Computed values

HSE06-D3(BJ)//r2SCAN+rVV10 with a ωB97M-V cluster correction gives the etch step (*O)2SiF2 + HF(g) + HF(g) → (*O)SiF3 + *OH + HF(g) (HF breaking the Si-O back bond, with a second HF as the proton's relay; once the site has reacted with 1 HF) on amorphous SiO2 with 1.4 × 10¹⁴ free OH groups/cm² (Si site with initial bond lengths Si-F 1.58, 1.58 Å and Si-O 1.59, 1.60 Å, breaking the 1.60 Å bond, 1.45 nm² cell) (remark: not checked against measurements; a lower adsorbed state, with the proton already passed, may exist; one patch of a glass that a learned potential made; one site of one small amorphous model; the surface is metastable, as it has a lower form) an energy change on co-adsorbing the two unreacted molecules (negative means bound) of -0.83 eV.